DFT results

strontium barium sulfide Sr4BaS5 in #87 by DFT-PBEsol (remark: doubtful) => CBM effective mass 0.41 m0
TiW2Al6 in C222, at 9 GPa by PBEsol+DMFT => largest persistent d-electron local moment in the paramagnet 0.335 μB, maximum short-time (τ = 0) d-shell moment 1.674 μB, mass enhancement m*/m 1.114
In5GaAs3Sb3 in P3m1 by DFT-r2SCAN => lattice parameter a 4.432 Å, c-axis lattice parameter 21.77 Å, density ρ 5.532 g cm⁻³, ⟨d_NN⟩ 2.673 Å
TiTaRe4 intermetallic in #216 by DFT-HSE06 => computed E_gap 0.00 eV
Sn3Si3C4Ge2 in #8, -0.8% biaxial strain in the (001) plane by DFT-r2SCAN => volume per atom 16.3 Å3/atom
lithium peroxide in #216 by DFT (LDA) => heat of formation -0.85 eV per atom [measured: Li2O2 (P63/mmc): formation enthalpy -151.2 kcal/mol (298 K)]
cobalt digermanide in #139 by DFT-r2SCAN => aggregate compressional wave velocity V_P 4.708 km s⁻¹, v_t (polycrystal) 2.105 km s⁻¹, Debye temperature derived from elastic moduli 294.1 K
Mn4BC in #127 by DFT-HSE06 => volume per atom 8.2 Å3/atom